DFT results

| Formula | Space group | Case | Method | Formation energy [eV] |
|---|---|---|---|---|
| Cu2 Hf1 Se3 | P2₁/m, No. 11 | neutral Cu_Hf defect, pure-element reservoirs, 24-atom supercell | MACE-MPA-0+D3(BJ) (machine-learned potential) | 3.7 |